With LDA+SOC, we obtain for cubic ZrPtGe (F-43m) a mh* (harmonic average over directions) of 0.352 m₀.

With DFT (PBEsol), we obtain for tetragonal Na2ZnO2 (I4/mmm) (remark: doubtful) a mh* (harmonic average over directions) of 1.911 m₀.

With HSE06 hybrid DFT, we obtain for Sc2TeS2 (Cc) a mh* (harmonic average over directions) of 0.301 m₀ and an energy relative to the composition-weighted average of Sc2S3 and Sc2Te3 in their C2/c forms of 72.5 meV/atom.

Calculations on orthorhombic BaSrMgAs2 (Cmc21) with DFT (PBEsol) yield a mh* (harmonic average over directions) of 0.428 m₀, a modulus of rigidity (Hill average) of 25.03 GPa, a Young's modulus (Voigt–Reuss–Hill average) of 62.14 GPa, a polycrystalline Poisson's ratio ν (Hill average) of 0.241 and a polycrystalline longitudinal elastic wave velocity vl of 4.049 km s⁻¹.

Calculations on orthorhombic B4PAsSb2 (Amm2) with WC yield a mh* (harmonic average over directions) of 0.232 m₀.

With r2SCAN meta-GGA, we obtain for MgCd3Se2Te2 (Cmm2) a mh* (harmonic average over directions) of 0.302 m₀, a modulus of rigidity (Hill average) of 14.74 GPa, a Young's modulus (Voigt–Reuss–Hill average) of 39.87 GPa, a polycrystalline Poisson's ratio ν (Hill average) of 0.352 and a polycrystalline longitudinal elastic wave velocity vl of 3.553 km s⁻¹.

With SCAN+rVV10, we obtain for rhombohedral Cd2BiSbO6 (R-3) a mh* (harmonic average over directions) of 1.329 m₀.

With DFT (PBEsol), we obtain for rhombohedral CaZn3O4 (R3m) a mh* (harmonic average over directions) of 1.024 m₀.